Calculated properties

LAK on r2SCAN geometries run on amorphous In-Ga-Zn oxide (In:Ga:Zn = 1:4:1), O atom (bonded to 1 In and 2 Ga; 3.22 Å from the defect) at interstitial H (charge +1; as a hydroxyl; nearest metals Ga at 2.3 Å, Zn at 2.5 Å, Ga at 2.5 Å, Ga at 2.5 Å and Zn at 2.8 Å) (remark: such values missed their lab check; a learned potential made the glass; the sign means little, as η is near 1) finished: NQCC C_Q for ¹⁷O = 4.20 MHz
LAK on r2SCAN geometries run on amorphous InGaZnO_x (In/Ga/Zn molar ratio 3/1/2), O atom (bonded to 3 In at 2.08 to 2.10 Å), defect-free, quenched sample 4 (remark: such values missed their lab check; a learned potential made the glass) finished: NQCC C_Q for ¹⁷O = 4.68 MHz
HSE06 on r2SCAN geometries run on a-In-Ga-O (cation ratio In:Ga = 3:1), O atom (bonded to 4 In at 2.11 to 2.29 Å), defect-free, quenched sample 3 (remark: such values missed their lab check; a learned potential made the glass; the sign means little, as η is near 1) finished: NQCC C_Q for ¹⁷O = 1.27 MHz
LAK on r2SCAN geometries run on amorphous InGaZnO_x (In/Ga/Zn molar ratio 4/2/3), O atom (neighbours Ga at 1.86 Å (which has 4 O), Zn at 1.92 Å (4 O), Zn at 2.05 Å (5 O); 2.64 Å from the defect) at an O vacancy holding one H (charge -1; as H on metal; the missing O was bonded to 1 In, 1 Ga and 1 Zn; nearest metals Zn at 1.8 Å, In at 1.8 Å, In at 2.8 Å, In at 2.9 Å and Ga at 3.1 Å) (remark: such values missed their lab check; a learned potential made the glass; metals trap two of the electrons, and in HSE06 such forms are almost never as stable as charge +1; the sign means little, as η is near 1) finished: NQCC C_Q for ¹⁷O = 5.09 MHz, quadrupolar asymmetry = 0.91
HSE06 on r2SCAN geometries run on a-In-Zn-O (cation ratio In:Zn = 1:3), O atom (bonded to 1 In and 3 Zn; 2.97 Å from the defect) at interstitial H (charge +1; as a hydroxyl; nearest metals Zn at 2.3 Å, Zn at 2.4 Å, Zn at 2.4 Å, Zn at 2.6 Å and Zn at 2.6 Å) (remark: such values missed their lab check; a learned potential made the glass) finished: NQCC C_Q for ¹⁷O = 3.57 MHz
HSE06 on r2SCAN geometries run on a-In-Zn-O (cation ratio In:Zn = 5:1), O atom (bonded to 4 In at 2.06 to 2.36 Å), defect-free, quenched sample 2 (remark: such values missed their lab check; a learned potential made the glass) finished: NQCC C_Q for ¹⁷O = -2.57 MHz
HSE06 on r2SCAN geometries run on amorphous InGaZnO_x (In/Ga/Zn molar ratio 1/2/1), O atom (bonded to 1 In, 2 Ga and 1 Zn; 3.39 Å from the defect) at an O vacancy holding one H (charge -1; as H on metal; the missing O was bonded to 1 In, 2 Ga and 1 Zn; nearest metals Ga at 1.6 Å, In at 1.8 Å, Ga at 2.1 Å, Zn at 2.6 Å and Zn at 3.6 Å) (remark: such values missed their lab check; a learned potential made the glass; metals trap two of the electrons, and in HSE06 such forms are almost never as stable as charge +1) finished: NQCC C_Q for ¹⁷O = -2.03 MHz
HSE06 on r2SCAN geometries run on amorphous InGaZnO_x (In/Ga/Zn molar ratio 2/1/1), O atom (bonded to 3 In and 1 Zn at 2.01 to 2.27 Å), defect-free, quenched sample 4 (remark: such values missed their lab check; a learned potential made the glass) finished: NQCC C_Q for ¹⁷O = 1.31 MHz
LAK on r2SCAN geometries run on a-In-Ga-O (cation ratio In:Ga = 1:1), O atom (bonded to 2 In and 2 Ga; 3.31 Å from the defect) at an O vacancy holding two H (charge 0; as two H on metals; the missing O was bonded to 1 In and 2 Ga; nearest metals Ga at 1.9 Å, Ga at 2.0 Å, In at 2.2 Å, In at 3.2 Å and Ga at 3.2 Å) (remark: such values missed their lab check; a learned potential made the glass) finished: NQCC C_Q for ¹⁷O = -3.20 MHz
HSE06 on r2SCAN geometries run on amorphous InGaZnO4, O atom (bonded to 2 In and 1 Ga; 3.54 Å from the defect) at an O vacancy holding one H (charge +1; as H on metal; the missing O was bonded to 2 In and 1 Zn; nearest metals In at 2.0 Å, In at 2.2 Å, Zn at 2.6 Å, Ga at 3.4 Å and Ga at 3.6 Å) (remark: such values missed their lab check; a learned potential made the glass; includes a lasting rearrangement of the glass) finished: NQCC C_Q for ¹⁷O = 5.89 MHz
HSE06 on r2SCAN geometries run on a-In-Zn-O (cation ratio In:Zn = 1:2), O atom (bonded to 2 In and 2 Zn at 1.95 to 2.36 Å), defect-free, quenched sample 1 (remark: such values missed their lab check; a learned potential made the glass; the sign means little, as η is near 1) finished: NQCC C_Q for ¹⁷O = -1.35 MHz
LAK on r2SCAN geometries run on glassy Ga2O3, O atom (bonded to 3 Ga; 2.65 Å from the defect) (the 3rd highest in coupling of 3 such) at an O vacancy holding two H (charge +2; as one H on metal and a hydroxyl; the missing O was bonded to 3 Ga; nearest metals Ga at 1.8 Å, Ga at 1.9 Å, Ga at 2.4 Å, Ga at 3.1 Å and Ga at 3.5 Å) (remark: such values missed their lab check; a learned potential made the glass) finished: NQCC C_Q for ¹⁷O = 3.49 MHz